Simulation summary

HSE gives Mg2CdAs2 in P3m1 a computed Eg (direct) of 0.95 eV and a theoretical density of 4.75 g/cc.
HSE gives LiBePO4 in Pna21 a computed Eg (direct) of 8.53 eV.
HSE gives InGa2N3 in Cmc21 a computed Eg (direct) of 2.19 eV, a theoretical density of 6.52 g/cc and a decomposition energy (negative if stable) of 37 meV atom⁻¹.
HSE predicts that RbYbBr3 in Pnma has a computed Eg (direct) of 3.00 eV.
HSE predicts that LaAcAl2O6 in Fm-3m has a computed Eg (direct) of 5.18 eV and a computed band gap in the presence of spin-orbit coupling of 5.04 eV.
HSE predicts that In5Se5Br3 in P3m1 has a computed Eg (direct) of 1.97 eV.
HSE predicts that KTlWO4 in C2/c has a computed Eg (direct) of 5.01 eV and a computed band gap in the presence of spin-orbit coupling of 4.63 eV.
HSE gives Ca2SbO3(OH)3 in Cm a computed Eg (direct) of 5.25 eV and a computed band gap in the presence of spin-orbit coupling of 5.13 eV.
HSE gives monoclinic BaCO3 in P21/m a computed Eg (direct) of 6.41 eV.
HSE predicts that RbN4Br in P4/mmm has a computed Eg (direct) of 3.92 eV.
HSE gives BiMgO3F in Amm2 a computed Eg (direct) of 1.43 eV.
HSE predicts that CaGa2S4 in Cccm has a computed Eg (direct) of 3.91 eV. Experiment gives CaGa2S4 (orthorhombic, Fddd) a band gap of 4.2 eV.